Relaxed structures from a DFT study of an Al vacancy near the interface of pseudomorphic Al0.5Ga0.5N on GaN(0001)

They can include metastable forms and reference structures, such as a clean host or a free molecule. Learned potentials proposed many of the starting structures, and made any amorphous part.

A periodic cell (Al39Ga120N160, charge +2, net moment 1 μB), relaxed in r2SCAN:
319
Lattice="12.7344 0 0 0 11.0283 0 0 0 25.6158" pbc="T T T"
N 0.001 1.84 0.73
N 3.181 1.836 0.686
N 6.371 1.838 0.733
N 9.55 1.838 0.685
N 1.589 4.594 0.691
N 4.777 4.588 0.734
N 7.96 4.594 0.692
N 11.145 4.597 0.731
N 3.179 7.358 0.734
N 6.374 7.357 0.693
N 9.554 7.354 0.732
N 12.731 7.352 0.686
N 1.592 10.112 0.731
N 4.774 10.111 0.691
N 7.963 10.112 0.732
N 11.141 10.108 0.683
Ga 4.77 0.919 1.346
Ga 11.138 0.915 1.341
Ga 3.173 3.669 1.347
Ga 9.55 3.671 1.345
Ga 1.58 6.429 1.347
Ga 4.781 6.437 1.348
Ga 7.963 6.427 1.349
Ga 6.364 9.197 1.349
Ga 12.728 9.188 1.342
Ga 1.595 0.924 1.355
Ga 7.969 0.923 1.356
Ga 0.003 3.678 1.356
Ga 6.379 3.676 1.359
Ga 11.149 6.436 1.356
Ga 3.188 9.201 1.358
Ga 9.559 9.194 1.355
N 1.592 0.921 3.308
N 4.772 0.919 3.302
N 7.96 0.921 3.309
N 11.139 0.918 3.299
N 0 3.678 3.308
N 3.18 3.676 3.302
N 6.368 3.678 3.309
N 9.548 3.675 3.301
N 1.588 6.433 3.301
N 4.776 6.435 3.302
N 7.957 6.433 3.303
N 11.143 6.435 3.308
N 3.184 9.193 3.308
N 6.364 9.191 3.303
N 9.552 9.192 3.308
N 12.731 9.19 3.3
Ga 3.181 1.839 3.943
Ga 6.364 1.838 3.94
Ga 9.55 1.839 3.942
Ga 12.73 1.838 3.938
Ga 1.589 4.596 3.943
Ga 4.772 4.596 3.938
Ga 7.958 4.596 3.943
Ga 11.139 4.596 3.939
Ga 3.181 7.352 3.938
Ga 6.365 7.353 3.941
Ga 9.548 7.353 3.94
Ga 12.732 7.354 3.943
Ga 1.587 10.11 3.939
Ga 4.773 10.111 3.944
Ga 7.957 10.11 3.94
Ga 11.141 10.111 3.942
N -0.001 1.838 5.892
N 3.184 1.839 5.895
N 6.367 1.838 5.894
N 9.551 1.838 5.895
N 1.592 4.596 5.895
N 4.775 4.596 5.892
N 7.959 4.596 5.895
N 11.142 4.595 5.893
N 0 7.353 5.895
N 3.183 7.352 5.891
N 6.367 7.353 5.894
N 9.55 7.352 5.893
N 1.591 10.11 5.893
N 4.775 10.11 5.895
N 7.958 10.109 5.893
N 11.142 10.11 5.894
Ga 1.593 0.919 6.533
Ga 4.777 0.919 6.534
Ga 7.96 0.919 6.533
Ga 11.145 0.919 6.533
Ga 0.001 3.676 6.533
Ga 3.186 3.677 6.533
Ga 6.368 3.676 6.533
Ga 9.553 3.676 6.533
Ga 1.594 6.434 6.533
Ga 4.776 6.433 6.533
Ga 7.961 6.434 6.533
Ga 11.144 6.433 6.533
Ga 0.002 9.191 6.533
Ga 3.185 9.19 6.533
Ga 6.369 9.19 6.533
Ga 9.552 9.19 6.533
N 1.589 0.919 8.485
N 4.774 0.919 8.483
N 7.957 0.919 8.485
N 11.141 0.92 8.482
N 3.182 3.677 8.483
N 6.365 3.677 8.485
N 9.549 3.677 8.483
N 12.732 3.676 8.485
N 1.59 6.434 8.483
N 4.773 6.434 8.485
N 7.957 6.434 8.483
N 11.14 6.434 8.485
N 3.181 9.19 8.485
N 6.365 9.191 8.483
N 9.548 9.191 8.485
N 12.733 9.191 8.482
Ga 3.181 1.84 9.123
Ga 6.362 1.838 9.125
Ga 9.548 1.839 9.123
Ga 12.729 1.838 9.125
Ga 1.589 4.597 9.123
Ga 4.77 4.595 9.126
Ga 7.956 4.596 9.123
Ga 11.138 4.595 9.125
Ga 3.179 7.352 9.126
Ga 6.364 7.353 9.123
Ga 9.546 7.352 9.125
Ga 12.732 7.354 9.123
Ga 1.587 10.109 9.125
Ga 4.773 10.11 9.123
Ga 7.954 10.109 9.126
Ga 11.14 10.111 9.123
N 3.184 1.84 11.071
N 6.363 1.837 11.077
N 9.551 1.839 11.071
N 12.73 1.837 11.076
N 1.592 4.597 11.072
N 4.771 4.595 11.078
N 7.959 4.597 11.072
N 11.138 4.594 11.076
N 0 7.354 11.071
N 3.179 7.351 11.078
N 6.367 7.354 11.073
N 9.546 7.351 11.077
N 1.587 10.108 11.077
N 4.776 10.11 11.072
N 7.954 10.108 11.077
N 11.143 10.111 11.071
Ga 1.592 0.92 11.708
Ga 4.772 0.918 11.718
Ga 7.96 0.92 11.708
Ga 11.14 0.918 11.719
Ga 0 3.677 11.708
Ga 3.181 3.675 11.719
Ga 6.367 3.677 11.709
Ga 9.549 3.675 11.718
Ga 1.589 6.432 11.719
Ga 4.776 6.434 11.71
Ga 7.956 6.433 11.72
Ga 11.143 6.434 11.708
Ga 3.184 9.191 11.709
Ga 6.364 9.189 11.72
Ga 9.552 9.191 11.708
Ga 12.731 9.19 11.719
N 1.621 0.938 13.657
N 4.743 0.902 13.679
N 7.99 0.938 13.657
N 11.11 0.901 13.681
N 0.029 3.694 13.656
N 3.151 3.659 13.682
N 6.396 3.695 13.659
N 9.519 3.658 13.68
N 1.559 6.416 13.682
N 7.926 6.416 13.683
N 4.805 6.452 13.661
N 11.173 6.451 13.656
N 3.213 9.209 13.659
N 6.335 9.172 13.683
N 9.582 9.209 13.656
N 12.701 9.173 13.68
Al 3.182 1.837 14.261
Ga 6.367 1.838 14.273
Al 9.55 1.839 14.263
Ga 12.733 1.839 14.275
Al 1.589 4.595 14.26
Ga 4.775 4.596 14.275
Al 7.96 4.594 14.259
Ga 11.142 4.596 14.274
Ga 3.182 7.354 14.275
Al 6.366 7.353 14.264
Ga 9.552 7.354 14.272
Al 12.732 7.354 14.261
Ga 1.589 10.111 14.274
Al 4.774 10.112 14.259
Ga 7.961 10.112 14.273
Al 11.142 10.11 14.264
N 3.149 1.817 16.157
N 9.518 1.819 16.158
N 0.027 1.855 16.233
N 6.396 1.854 16.232
N 1.554 4.575 16.154
N 4.803 4.612 16.239
N 7.928 4.574 16.153
N 11.17 4.612 16.233
N 6.332 7.333 16.165
N 12.698 7.335 16.156
N 3.211 7.37 16.239
N 9.581 7.371 16.23
N 1.618 10.128 16.232
N 4.74 10.095 16.154
N 7.99 10.128 16.231
N 11.108 10.09 16.159
Al 1.592 0.922 16.794
Ga 4.766 0.917 16.799
Al 7.965 0.922 16.794
Ga 11.133 0.914 16.8
Al 0 3.677 16.794
Ga 3.167 3.668 16.79
Al 6.375 3.676 16.787
Ga 9.544 3.67 16.799
Ga 1.575 6.426 16.79
Al 4.776 6.435 16.787
Ga 7.958 6.425 16.786
Al 11.145 6.435 16.793
Al 3.185 9.2 16.787
Ga 6.359 9.196 16.786
Al 9.555 9.193 16.795
Ga 12.724 9.186 16.799
N 1.623 0.941 18.69
N 7.995 0.939 18.691
N 0.031 3.695 18.692
N 6.408 3.695 18.683
N 7.931 6.409 18.748
N 4.805 6.452 18.711
N 11.175 6.452 18.69
N 3.219 9.219 18.683
N 6.332 9.181 18.748
N 9.584 9.209 18.693
N 4.743 0.905 18.764
N 11.11 0.899 18.762
N 3.142 3.656 18.752
N 9.519 3.656 18.762
N 1.553 6.41 18.751
N 12.702 9.171 18.763
Ga 0.003 1.842 19.326
Al 3.175 1.835 19.322
Ga 6.378 1.841 19.322
Al 9.548 1.835 19.326
Al 1.581 4.591 19.319
Ga 4.78 4.594 19.285
Al 7.958 4.591 19.322
Ga 11.148 4.599 19.325
Al 12.726 7.35 19.322
Ga 3.183 7.359 19.285
Al 6.371 7.356 19.267
Ga 9.559 7.355 19.322
Ga 1.595 10.118 19.322
Al 4.77 10.112 19.322
Ga 7.967 10.116 19.323
Al 11.137 10.106 19.327
N 6.577 7.474 21.145
N 3.137 1.803 21.223
N 9.52 1.818 21.224
N 4.806 4.31 21.21
N 1.545 4.57 21.222
N 7.933 4.571 21.224
N 12.681 7.334 21.221
N 2.951 7.522 21.21
N 4.74 10.099 21.225
N 11.105 10.088 21.224
N 6.412 1.836 21.292
N 0.023 1.86 21.293
N 11.173 4.614 21.294
N 9.593 7.369 21.292
N 1.604 10.146 21.291
N 8.001 10.136 21.292
Al 1.576 0.929 21.866
Ga 4.769 0.928 21.864
Al 7.981 0.919 21.866
Ga 11.133 0.911 21.862
Ga 3.117 3.642 21.883
Al 6.438 3.635 21.889
Ga 9.557 3.664 21.864
Al 12.724 3.673 21.864
Ga 1.527 6.397 21.883
Ga 7.998 6.396 21.888
Al 11.144 6.429 21.866
Ga 6.357 9.245 21.887
Al 9.558 9.191 21.863
Ga 12.718 9.187 21.861
Al 3.178 9.274 21.888
N 1.623 0.942 23.762
N 4.741 0.902 23.826
N 8 0.942 23.762
N 11.108 0.9 23.824
N 0.035 3.698 23.762
N 3.139 3.65 23.83
N 6.414 3.693 23.77
N 9.517 3.657 23.826
N 1.546 6.409 23.829
N 7.935 6.411 23.832
N 11.178 6.452 23.762
N 3.219 9.224 23.769
N 6.336 9.183 23.832
N 9.588 9.21 23.761
N 12.699 9.169 23.824
N 4.805 6.452 24.015
Ga 0 1.843 24.394
Al 3.175 1.827 24.406
Ga 6.378 1.829 24.4
Al 9.553 1.838 24.402
Ga 4.778 4.544 24.395
Al 1.581 4.59 24.413
Al 7.964 4.592 24.415
Ga 11.147 4.598 24.395
Ga 3.14 7.382 24.394
Al 6.418 7.383 24.415
Ga 9.569 7.36 24.398
Al 12.721 7.354 24.405
Ga 1.583 10.121 24.398
Al 4.774 10.114 24.414
Ga 7.978 10.121 24.398
Al 11.14 10.11 24.399

A periodic cell (Al39Ga120N160, charge -1, net moment 2 μB), relaxed in r2SCAN:
319
Lattice="12.7344 0 0 0 11.0283 0 0 0 25.6158" pbc="T T T"
N 3.18 1.835 0.685
N 6.371 1.835 0.733
N 9.55 1.838 0.689
N 12.733 1.841 0.735
N 1.587 4.594 0.686
N 4.778 4.587 0.721
N 7.96 4.593 0.692
N 11.143 4.597 0.735
N 3.176 7.36 0.72
N 6.379 7.36 0.69
N 9.554 7.354 0.735
N 12.728 7.353 0.685
N 1.588 10.114 0.733
N 4.773 10.111 0.689
N 7.963 10.112 0.735
N 11.139 10.109 0.685
Ga 1.595 0.924 1.348
Ga 4.768 0.918 1.336
Ga 11.137 0.916 1.338
Ga 0.005 3.681 1.349
Ga 3.178 3.674 1.327
Ga 6.37 3.678 1.343
Ga 9.547 3.673 1.34
Ga 1.586 6.432 1.328
Ga 4.777 6.436 1.319
Ga 7.957 6.428 1.34
Ga 3.185 9.194 1.342
Ga 6.361 9.194 1.339
Ga 12.728 9.187 1.335
Ga 7.965 0.923 1.351
Ga 11.149 6.437 1.35
Ga 9.557 9.194 1.351
N 1.592 0.921 3.307
N 4.772 0.919 3.3
N 7.961 0.921 3.309
N 11.14 0.918 3.301
N 0.001 3.678 3.308
N 3.18 3.676 3.295
N 6.369 3.677 3.304
N 9.549 3.675 3.302
N 1.588 6.433 3.295
N 4.776 6.435 3.29
N 7.957 6.432 3.302
N 11.143 6.435 3.309
N 3.184 9.193 3.303
N 6.364 9.191 3.301
N 9.552 9.192 3.309
N 12.731 9.19 3.299
Ga 3.183 1.841 3.932
Ga 6.365 1.839 3.93
Ga 9.551 1.839 3.937
Ga 12.733 1.838 3.931
Ga 1.593 4.597 3.931
Ga 4.773 4.598 3.922
Ga 7.958 4.595 3.934
Ga 11.141 4.595 3.933
Ga 0.001 7.353 3.933
Ga 3.184 7.351 3.922
Ga 6.364 7.352 3.928
Ga 9.55 7.352 3.933
Ga 1.59 10.109 3.929
Ga 4.774 10.111 3.933
Ga 7.957 10.109 3.933
Ga 11.143 10.11 3.936
N 3.183 1.839 5.892
N 6.366 1.839 5.891
N 9.55 1.839 5.895
N 12.733 1.838 5.891
N 1.591 4.596 5.891
N 4.774 4.596 5.886
N 7.958 4.596 5.893
N 11.141 4.596 5.892
N -0.001 7.353 5.892
N 3.183 7.352 5.885
N 6.366 7.353 5.889
N 9.549 7.353 5.892
N 1.59 10.11 5.89
N 4.774 10.11 5.892
N 7.958 10.11 5.892
N 11.142 10.11 5.894
Ga 1.59 0.919 6.523
Ga 4.774 0.92 6.523
Ga 7.957 0.919 6.525
Ga 11.142 0.92 6.526
Ga -0.001 3.677 6.524
Ga 3.183 3.678 6.521
Ga 6.364 3.677 6.522
Ga 9.55 3.677 6.525
Ga 1.592 6.434 6.522
Ga 4.773 6.433 6.521
Ga 7.957 6.434 6.523
Ga 11.141 6.434 6.525
Ga 0 9.191 6.524
Ga 3.182 9.19 6.522
Ga 6.365 9.19 6.523
Ga 9.549 9.191 6.526
N 1.59 0.919 8.482
N 4.774 0.919 8.479
N 7.957 0.919 8.483
N 11.141 0.919 8.481
N 3.182 3.677 8.478
N 6.365 3.676 8.481
N 9.549 3.676 8.481
N 12.732 3.676 8.482
N 1.59 6.434 8.478
N 4.773 6.433 8.48
N 7.957 6.434 8.48
N 11.14 6.434 8.483
N 3.181 9.19 8.481
N 6.365 9.191 8.479
N 9.549 9.191 8.484
N 12.733 9.191 8.48
Ga 3.183 1.839 9.114
Ga 6.364 1.838 9.117
Ga 9.55 1.839 9.116
Ga 12.732 1.838 9.118
Ga 1.592 4.596 9.114
Ga 4.772 4.595 9.117
Ga 7.958 4.596 9.115
Ga 11.14 4.595 9.118
Ga 0 7.353 9.115
Ga 3.181 7.352 9.117
Ga 6.366 7.353 9.114
Ga 9.548 7.352 9.118
Ga 1.589 10.109 9.117
Ga 4.774 10.11 9.114
Ga 7.955 10.109 9.118
Ga 11.142 10.11 9.116
N 3.184 1.84 11.067
N 6.363 1.837 11.073
N 9.551 1.839 11.069
N 12.73 1.837 11.074
N 1.592 4.597 11.067
N 4.771 4.594 11.072
N 7.959 4.597 11.069
N 11.138 4.594 11.074
N 0 7.354 11.068
N 3.179 7.351 11.072
N 6.367 7.354 11.068
N 9.546 7.351 11.075
N 1.587 10.108 11.073
N 4.776 10.111 11.068
N 7.954 10.108 11.075
N 11.143 10.111 11.069
Ga 1.592 0.92 11.706
Ga 4.771 0.918 11.715
Ga 7.958 0.92 11.706
Ga 11.139 0.918 11.717
Ga 0 3.677 11.706
Ga 3.18 3.675 11.716
Ga 6.366 3.677 11.705
Ga 9.547 3.675 11.716
Ga 1.588 6.432 11.716
Ga 4.774 6.434 11.705
Ga 7.954 6.433 11.717
Ga 11.142 6.434 11.706
Ga 3.183 9.191 11.706
Ga 6.363 9.189 11.717
Ga 9.55 9.191 11.706
Ga 12.731 9.189 11.717
N 1.622 0.938 13.655
N 4.742 0.902 13.676
N 7.989 0.938 13.655
N 11.11 0.901 13.68
N 0.029 3.695 13.654
N 3.15 3.659 13.676
N 6.396 3.695 13.653
N 9.518 3.658 13.678
N 1.559 6.416 13.677
N 7.925 6.416 13.679
N 4.805 6.452 13.653
N 11.173 6.452 13.655
N 3.213 9.209 13.653
N 6.334 9.172 13.679
N 9.581 9.209 13.655
N 12.701 9.172 13.678
Ga 0 1.84 14.28
Al 3.182 1.84 14.267
Ga 6.366 1.84 14.281
Al 9.549 1.838 14.267
Al 1.591 4.596 14.267
Ga 4.774 4.597 14.282
Al 7.957 4.594 14.264
Ga 11.143 4.596 14.28
Al -0.001 7.352 14.268
Ga 3.183 7.353 14.282
Al 6.363 7.352 14.269
Ga 9.551 7.353 14.279
Ga 1.592 10.11 14.281
Al 4.772 10.111 14.265
Ga 7.959 10.111 14.279
Al 11.142 10.109 14.269
N 3.149 1.819 16.155
N 9.517 1.818 16.158
N 0.028 1.856 16.233
N 6.395 1.855 16.231
N 1.556 4.576 16.153
N 4.803 4.613 16.23
N 7.925 4.574 16.152
N 11.17 4.612 16.232
N 6.329 7.332 16.16
N 12.699 7.334 16.156
N 3.211 7.37 16.23
N 9.579 7.37 16.231
N 1.619 10.127 16.231
N 4.739 10.094 16.153
N 7.988 10.127 16.232
N 11.108 10.089 16.16
Al 1.597 0.923 16.808
Ga 4.764 0.918 16.816
Al 7.96 0.923 16.807
Ga 11.134 0.914 16.812
Al 0.005 3.681 16.806
Ga 3.173 3.674 16.819
Al 6.368 3.681 16.809
Ga 9.54 3.672 16.811
Ga 1.584 6.428 16.818
Al 4.771 6.433 16.818
Ga 7.949 6.425 16.804
Al 11.147 6.437 16.805
Al 3.187 9.193 16.81
Ga 6.353 9.19 16.805
Al 9.553 9.192 16.807
Ga 12.727 9.184 16.815
N 1.623 0.942 18.693
N 7.994 0.937 18.695
N 0.03 3.695 18.695
N 6.41 3.697 18.686
N 4.802 6.452 18.704
N 11.174 6.452 18.693
N 3.22 9.222 18.687
N 9.582 9.207 18.698
N 4.742 0.909 18.768
N 11.109 0.897 18.766
N 3.142 3.66 18.757
N 9.52 3.655 18.765
N 1.553 6.409 18.757
N 7.927 6.408 18.754
N 6.329 9.179 18.754
N 12.702 9.17 18.768
Ga 0.009 1.843 19.34
Al 3.175 1.847 19.347
Al 9.545 1.832 19.337
Ga 6.374 1.854 19.349
Al 1.589 4.596 19.34
Al 7.948 4.587 19.337
Ga 11.15 4.599 19.34
Al 0 7.345 19.346
Al 6.346 7.343 19.308
Ga 9.553 7.35 19.341
Al 4.762 10.111 19.339
Ga 7.96 10.112 19.341
Al 11.137 10.102 19.341
Ga 4.782 4.609 19.406
Ga 3.197 7.356 19.403
Ga 1.607 10.113 19.35
N 3.124 1.8 21.233
N 9.522 1.814 21.23
N 1.546 4.574 21.23
N 7.934 4.56 21.23
N 12.664 7.327 21.231
N 6.561 7.466 21.164
N 4.733 10.105 21.232
N 11.101 10.086 21.232
N 6.428 1.819 21.305
N 0.017 1.867 21.301
N 4.823 4.397 21.269
N 11.17 4.61 21.302
N 9.587 7.361 21.302
N 3.029 7.498 21.267
N 8.002 10.131 21.302
N 1.592 10.167 21.305
Al 1.581 0.936 21.872
Ga 4.76 0.934 21.858
Al 7.977 0.913 21.872
Ga 11.136 0.91 21.866
Al 0.006 3.687 21.868
Ga 3.19 3.689 21.856
Al 6.37 3.657 21.867
Ga 9.546 3.663 21.867
Ga 1.601 6.437 21.856
Ga 7.966 6.391 21.886
Al 11.146 6.43 21.87
Al 3.166 9.209 21.866
Ga 6.338 9.226 21.883
Al 9.553 9.183 21.867
Ga 12.73 9.176 21.858
N 1.617 0.946 23.773
N 4.74 0.904 23.829
N 8.004 0.937 23.771
N 11.107 0.898 23.831
N 3.136 3.65 23.831
N 0.031 3.698 23.768
N 6.419 3.682 23.773
N 9.519 3.653 23.832
N 1.542 6.41 23.83
N 7.935 6.407 23.838
N 11.174 6.45 23.77
N 3.212 9.235 23.772
N 6.335 9.186 23.837
N 9.587 9.207 23.767
N 12.696 9.169 23.828
N 4.812 6.457 24.002
Ga 4.779 4.566 24.346
Ga 3.157 7.374 24.347
Ga 0.001 1.846 24.393
Al 3.176 1.838 24.395
Ga 6.375 1.834 24.39
Al 9.551 1.836 24.403
Al 1.589 4.596 24.395
Al 7.956 4.586 24.407
Ga 11.147 4.596 24.393
Al 12.729 7.349 24.395
Al 6.401 7.374 24.397
Ga 9.563 7.353 24.395
Ga 1.588 10.12 24.389
Al 4.766 10.115 24.402
Ga 7.971 10.117 24.395
Al 11.141 10.106 24.397

A periodic cell (Al39Ga120N160, net moment 3 μB), relaxed in r2SCAN:
319
Lattice="12.7344 0 0 0 11.0283 0 0 0 25.6158" pbc="T T T"
N 0.001 1.841 0.732
N 3.181 1.836 0.687
N 6.371 1.838 0.734
N 9.551 1.839 0.687
N 1.589 4.595 0.689
N 4.777 4.588 0.727
N 7.96 4.595 0.692
N 11.145 4.597 0.733
N 3.177 7.359 0.726
N 6.377 7.359 0.686
N 9.556 7.355 0.734
N 12.731 7.353 0.686
N 1.591 10.113 0.733
N 4.774 10.112 0.69
N 7.964 10.113 0.733
N 11.141 10.11 0.685
Ga 4.77 0.919 1.345
Ga 11.138 0.916 1.343
Ga 3.178 3.673 1.341
Ga 9.548 3.673 1.346
Ga 1.585 6.432 1.341
Ga 4.781 6.438 1.332
Ga 7.958 6.431 1.344
Ga 6.364 9.192 1.344
Ga 12.728 9.188 1.343
Ga 1.596 0.924 1.356
Ga 7.967 0.924 1.357
Ga 0.004 3.68 1.357
Ga 6.373 3.679 1.354
Ga 11.149 6.437 1.357
Ga 3.188 9.196 1.353
Ga 9.558 9.195 1.356
N 1.593 0.921 3.309
N 4.773 0.92 3.302
N 7.961 0.921 3.31
N 11.14 0.918 3.301
N 0.001 3.678 3.31
N 3.181 3.676 3.3
N 6.369 3.678 3.308
N 9.549 3.676 3.303
N 1.589 6.433 3.3
N 4.777 6.435 3.295
N 7.958 6.433 3.302
N 11.144 6.435 3.31
N 3.185 9.193 3.307
N 6.365 9.191 3.301
N 9.553 9.192 3.309
N 12.732 9.19 3.301
Ga 3.184 1.84 3.94
Ga 6.366 1.839 3.937
Ga 9.552 1.839 3.941
Ga 12.733 1.838 3.937
Ga 1.593 4.597 3.939
Ga 4.774 4.598 3.931
Ga 7.96 4.596 3.94
Ga 11.142 4.596 3.938
Ga 0.001 7.354 3.94
Ga 3.185 7.352 3.931
Ga 6.366 7.353 3.935
Ga 9.55 7.353 3.937
Ga 1.591 10.109 3.936
Ga 4.776 10.111 3.939
Ga 7.958 10.11 3.937
Ga 11.143 10.111 3.941
N -0.001 1.838 5.894
N 3.183 1.839 5.896
N 6.366 1.839 5.894
N 9.55 1.839 5.896
N 1.591 4.596 5.895
N 4.774 4.596 5.89
N 7.959 4.596 5.895
N 11.142 4.596 5.895
N 0 7.353 5.896
N 3.183 7.352 5.89
N 6.366 7.353 5.892
N 9.55 7.353 5.894
N 1.591 10.11 5.893
N 4.775 10.11 5.895
N 7.958 10.11 5.894
N 11.142 10.11 5.896
Ga 1.591 0.919 6.528
Ga 4.775 0.92 6.528
Ga 7.957 0.919 6.528
Ga 11.142 0.92 6.529
Ga -0.001 3.676 6.528
Ga 3.184 3.678 6.527
Ga 6.365 3.677 6.527
Ga 9.55 3.677 6.529
Ga 1.592 6.434 6.527
Ga 4.774 6.434 6.526
Ga 7.958 6.434 6.527
Ga 11.141 6.434 6.528
Ga 0 9.191 6.528
Ga 3.182 9.19 6.527
Ga 6.366 9.19 6.527
Ga 9.55 9.191 6.529
N 1.59 0.919 8.486
N 4.774 0.919 8.483
N 7.957 0.919 8.486
N 11.141 0.919 8.484
N 3.182 3.677 8.482
N 6.365 3.676 8.485
N 9.549 3.676 8.484
N 12.733 3.676 8.486
N 1.591 6.434 8.482
N 4.773 6.433 8.484
N 7.957 6.434 8.483
N 11.141 6.433 8.486
N 3.182 9.19 8.485
N 6.366 9.19 8.483
N 9.549 9.19 8.486
N 12.733 9.191 8.483
Ga 3.183 1.839 9.116
Ga 6.364 1.838 9.119
Ga 9.55 1.839 9.117
Ga 12.732 1.838 9.119
Ga 1.591 4.596 9.116
Ga 4.773 4.595 9.119
Ga 7.958 4.596 9.117
Ga 11.14 4.595 9.119
Ga 0 7.353 9.117
Ga 3.181 7.352 9.119
Ga 6.366 7.353 9.116
Ga 9.548 7.352 9.119
Ga 1.589 10.109 9.119
Ga 4.775 10.11 9.116
Ga 7.956 10.109 9.119
Ga 11.142 10.11 9.117
N 3.183 1.839 11.071
N 6.363 1.837 11.077
N 9.551 1.839 11.072
N 12.73 1.836 11.077
N 1.592 4.596 11.071
N 4.771 4.594 11.077
N 7.959 4.596 11.072
N 11.138 4.594 11.077
N 0 7.353 11.071
N 3.179 7.351 11.077
N 6.367 7.353 11.071
N 9.546 7.351 11.077
N 1.587 10.108 11.077
N 4.776 10.11 11.071
N 7.954 10.108 11.077
N 11.143 10.11 11.072
Ga 1.591 0.92 11.704
Ga 4.771 0.918 11.714
Ga 7.958 0.92 11.704
Ga 11.138 0.917 11.716
Ga -0.001 3.676 11.704
Ga 3.179 3.675 11.714
Ga 6.366 3.677 11.704
Ga 9.547 3.675 11.714
Ga 1.588 6.432 11.714
Ga 4.774 6.434 11.704
Ga 7.955 6.432 11.715
Ga 11.142 6.434 11.704
Ga 3.183 9.191 11.704
Ga 6.363 9.189 11.715
Ga 9.55 9.191 11.704
Ga 12.73 9.189 11.715
N 1.621 0.937 13.657
N 4.742 0.901 13.679
N 7.989 0.937 13.657
N 11.109 0.9 13.682
N 0.028 3.694 13.656
N 3.15 3.658 13.68
N 6.396 3.694 13.657
N 9.518 3.657 13.68
N 1.558 6.415 13.68
N 7.925 6.415 13.681
N 4.804 6.452 13.657
N 11.172 6.451 13.657
N 3.212 9.209 13.657
N 6.334 9.172 13.681
N 9.581 9.209 13.657
N 12.7 9.172 13.681
Al 3.182 1.837 14.261
Ga 6.366 1.838 14.274
Al 9.549 1.838 14.263
Ga 12.733 1.839 14.275
Al 1.589 4.595 14.26
Ga 4.774 4.596 14.274
Al 7.958 4.594 14.26
Ga 11.141 4.596 14.274
Ga 3.182 7.353 14.274
Al 6.365 7.352 14.263
Ga 9.55 7.353 14.274
Al 12.732 7.352 14.262
Ga 1.59 10.11 14.274
Al 4.773 10.111 14.26
Ga 7.959 10.11 14.274
Al 11.14 10.109 14.264
N 3.148 1.817 16.156
N 9.516 1.818 16.158
N 0.027 1.854 16.233
N 6.395 1.854 16.232
N 1.554 4.574 16.153
N 4.802 4.612 16.233
N 7.925 4.574 16.153
N 11.169 4.612 16.233
N 6.33 7.333 16.159
N 12.697 7.333 16.156
N 3.21 7.37 16.233
N 9.578 7.37 16.232
N 1.618 10.127 16.232
N 4.74 10.093 16.154
N 7.987 10.127 16.232
N 11.107 10.089 16.159
Al 1.593 0.921 16.798
Ga 4.765 0.916 16.805
Al 7.962 0.921 16.799
Ga 11.132 0.913 16.804
Al 0.001 3.678 16.798
Ga 3.17 3.67 16.798
Al 6.372 3.678 16.794
Ga 9.541 3.671 16.803
Ga 1.578 6.426 16.798
Al 4.775 6.435 16.794
Ga 7.951 6.426 16.797
Al 11.144 6.435 16.798
Al 3.186 9.196 16.795
Ga 6.356 9.19 16.798
Al 9.552 9.192 16.801
Ga 12.724 9.185 16.805
N 1.624 0.94 18.692
N 7.993 0.939 18.693
N 0.03 3.694 18.692
N 6.405 3.697 18.685
N 4.803 6.451 18.699
N 11.174 6.452 18.692
N 3.219 9.216 18.685
N 9.582 9.208 18.695
N 4.742 0.905 18.765
N 11.108 0.898 18.764
N 3.142 3.658 18.753
N 9.517 3.656 18.763
N 1.553 6.409 18.752
N 7.925 6.409 18.753
N 6.329 9.176 18.753
N 12.701 9.17 18.765
Ga 0.005 1.841 19.332
Al 3.175 1.839 19.332
Ga 6.376 1.846 19.334
Al 9.545 1.834 19.332
Al 1.583 4.591 19.327
Ga 4.779 4.606 19.322
Al 7.953 4.592 19.331
Ga 11.147 4.599 19.332
Al 6.355 7.347 19.314
Al 12.728 7.347 19.332
Ga 3.192 7.353 19.323
Ga 9.553 7.353 19.336
Ga 1.6 10.114 19.334
Al 4.769 10.11 19.332
Ga 7.962 10.112 19.336
Al 11.136 10.104 19.334
N 3.135 1.805 21.226
N 9.52 1.819 21.226
N 4.805 4.353 21.226
N 1.544 4.569 21.223
N 7.935 4.57 21.227
N 12.681 7.33 21.225
N 6.529 7.448 21.172
N 2.988 7.501 21.227
N 4.74 10.103 21.227
N 11.105 10.087 21.227
N 6.414 1.841 21.297
N 0.023 1.859 21.296
N 11.173 4.612 21.296
N 9.593 7.367 21.297
N 1.607 10.146 21.297
N 7.999 10.138 21.297
Al 1.582 0.928 21.87
Ga 4.768 0.928 21.866
Al 7.976 0.919 21.871
Ga 11.133 0.91 21.866
Ga 3.139 3.66 21.88
Al 6.415 3.657 21.887
Ga 9.551 3.667 21.868
Al 12.729 3.676 21.868
Ga 1.554 6.406 21.88
Ga 7.967 6.409 21.886
Al 11.144 6.431 21.87
Al 3.187 9.244 21.886
Ga 6.351 9.214 21.885
Al 9.554 9.188 21.866
Ga 12.724 9.182 21.864
N 1.623 0.943 23.765
N 4.741 0.904 23.828
N 8.001 0.943 23.766
N 11.108 0.899 23.827
N 0.034 3.697 23.764
N 3.139 3.651 23.83
N 6.415 3.692 23.771
N 9.519 3.657 23.829
N 1.546 6.409 23.83
N 7.938 6.41 23.835
N 11.179 6.452 23.765
N 3.219 9.227 23.771
N 6.337 9.186 23.834
N 9.588 9.211 23.763
N 12.7 9.17 23.826
N 4.81 6.455 23.963
Ga 0.002 1.843 24.397
Al 3.177 1.833 24.405
Ga 6.376 1.836 24.399
Al 9.551 1.838 24.405
Al 1.585 4.593 24.41
Ga 4.779 4.575 24.374
Al 7.961 4.594 24.413
Ga 11.148 4.598 24.398
Ga 3.167 7.368 24.372
Al 6.395 7.37 24.394
Ga 9.564 7.357 24.399
Al 12.727 7.352 24.405
Ga 1.589 10.118 24.398
Al 4.774 10.114 24.411
Ga 7.972 10.119 24.398
Al 11.14 10.108 24.401
